Calculated properties

[PET-MAD-S 1.6 (machine-learned potential)] CaLa2Se4 in I-42d, tetragonal: lowest optical phonon at the zone centre (negative if imaginary) = 68.32 cm⁻¹
[PBE] Ca2TiSiO6 in P4/mmm: lowest optical phonon at the zone centre (negative if imaginary) = -138.9 cm⁻¹
[PET-OMat-S (machine-learned potential)] ZrTi3Si3Ge in Pm: lowest optical phonon at the zone centre (negative if imaginary) = 137.5 cm⁻¹
[r2SCAN] MgZnO2 in P3m1, trigonal, (10-10) plane strained biaxially by -3%: lowest optical phonon at the zone centre (negative if imaginary) = 83.29 cm⁻¹, mean electronic relative permittivity = 3.691, long-wavelength refractive index (mean over directions) = 1.921